## TiRuCN (space group P-3m1, trigonal)
AM05 results
DOS within ~0.2 eV of EF: 0.645 states/eV per atom

## Y2CuAu (space group Fm-3m, cubic)
SCAN results
DOS within ~0.2 eV of EF: 0.530 states/eV per atom
Fermi velocity averaged over the Fermi surface: 5.067 10⁵ m/s

## MgVGe (space group P4/nmm, tetragonal), at 6 GPa
r2SCAN+SOC results
DOS within ~0.2 eV of EF: 0.495 states/eV per atom

## LaRu2Ge2 (space group I4/mmm, tetragonal), on the lattice of LaCo2Ge2
WC results
DOS within ~0.2 eV of EF: 0.591 states/eV per atom

## Ta6AgPd3 (space group Amm2, orthorhombic)
HSEsol+SOC results
remark: doubtful
DOS within ~0.2 eV of EF: 0.458 states/eV per atom

## Zr3Au (space group P4/mmm), on the lattice of Nb3Au
DFT-r2SCAN results
DOS within ~0.2 eV of EF: 1.119 states/eV per atom
Fermi velocity averaged over the Fermi surface: 3.652 10⁵ m/s
intraband plasma frequency ωp (isotropic average): 5.703 eV
basal-plane Drude plasma energy ħω_p: 6.030 eV
ωp ∥ c: 4.985 eV
(ρλ)_avg over directions: 7.295 10⁻¹⁶ Ω m²

## Ba2Cu3S5 (space group Cmmm), +3% biaxial strain in the (001) plane, other dimensions held
optB86b-vdW results
DOS within ~0.2 eV of EF: 0.380 states/eV per atom

## LaAg2Al2 (space group I4/mmm, tetragonal), -0.75% biaxial strain in the (110) plane
DFT-HSE06 results
DOS within ~0.2 eV of EF: 0.439 states/eV per atom
E_strained − E_unstrained: 0.931 meV atom⁻¹
average in-plane stress (tensile positive): -0.947 GPa

## TiW2RuN2 (space group Imm2)
MS-PBEl results
DOS within ~0.2 eV of EF: 0.380 states/eV per atom

## Mo6PtGa (space group Pm-3, cubic)
r2SCAN+SOC results
remark: doubtful
DOS within ~0.2 eV of EF: 0.663 states/eV per atom

## Ga3Sn (space group Pm-3m, cubic)
MS-B86bl results
remark: doubtful
DOS within ~0.2 eV of EF: 0.358 states/eV per atom
Fermi velocity averaged over the Fermi surface: 13.51 10⁵ m/s

## LiSc2In (space group Cmcm)
WC results
DOS within ~0.2 eV of EF: 1.012 states/eV per atom

## ScTiSnN (space group P63mc, hexagonal)
optB88-vdW results
DOS within ~0.2 eV of EF: 0.506 states/eV per atom

## Ti3VCN3 (space group Pmm2, orthorhombic)
DFT-HSE06 results
DOS within ~0.2 eV of EF: 0.336 states/eV per atom

## Nb4N5 (space group I4/m, tetragonal), +0.75% uniaxial strain along [100]
DFT (LDA) results
DOS within ~0.2 eV of EF: 0.225 states/eV per atom

## Mg4IrPtSi2 (space group P-6m2, hexagonal), on the lattice of Mg4IrPtAl2
rev-vdW-DF2 results
DOS within ~0.2 eV of EF: 0.165 states/eV per atom